Computed values

- B2NAs in P3m1, on the lattice of B2NP: PBEsol lowest optical phonon at the zone centre (negative if imaginary) 158.5 cm⁻¹
- tetrataenite (FeNi): EAM (force field) (remark: without LO-TO splitting) highest zone-center phonon 297 cm⁻¹
- NiFe₇ in P6̄m2, #187, -3% uniaxial strain along [0001]: PBEsol mean transverse strain 0.565 %
- Cu₄Li₄PAs₃ in Amm2, #38: PBEsol density 5.112 g/cm³, mean distance to the nearest neighbour 2.462 Å, lattice constant a 3.738 Å, lattice constant b 7.512 Å, lattice constant c 12.44 Å, mean distance from the Cu site to its 4 nearest neighbours 2.423 Å
- Ge₅SiN₈ in F4̄3m, #216: PBE electron effective mass 0.39 electron masses
- PdCo5 in P-6m2, -2.4% biaxial strain in the (11-20) plane: PET-OMat-S (machine-learned potential) energy relative to the unstrained cell 13.47 meV/atom, mean in-plane stress, positive in tension -7.572 GPa
- BO₂N, 2D sheet, +0.5% uniaxial strain in its plane, at right angles to a shortest lattice vector: SevenNet-0 (machine-learned potential) energy relative to the unstrained cell 0.143 meV/atom, uniaxial stress, positive in tension 0.529 N/m
- PtTiS₂Se₂ in P2/m, #10: LDA+SOC volume 19 Å³ per atom